compound	space group	functional	compression modulus [GPa]
Sn$_3$Ge$_3$Se$_4$Te$_2$	No. 8	DFT-PBEsol	41
CdSiPAs	No. 24	DFT-PBEsol	75